Calculated properties

r2SCAN+rVV10 run on C₁₂H₁₂O₄ [C2/m] finished: hole effective mass at 22° from [101] = 6.1 mₑ, hole effective mass at 21° from [101̄] = 8.5 mₑ, hole effective mass along b = 34 mₑ